Computed values

formula; symmetry; theory; DOS within ~0.2 eV of E_F [states/eV per atom]
LaNiO3; Imma; SOGGA; 0.368
V3Cr3Ge2; Pmm2; LDA; 0.485